Simulation summary

crystal, symmetry, case, theory, remark, ratio of electrical conductivity to that of the bulk for a common constant relaxation time
NiSi2, Fm-3m, "suspended (111)-oriented film, 0.62 nm in thickness,, 6 atomic layers, both faces Si-terminated and cut 0.78 Å above the next Ni layer, with 8 H atoms/nm² adsorbed in an ordered layer on the top face, 300 K, current along [1-21]", DFT (r2SCAN), "not checked against measurements; magnetic here, unlike the bulk, perhaps spuriously", 1.02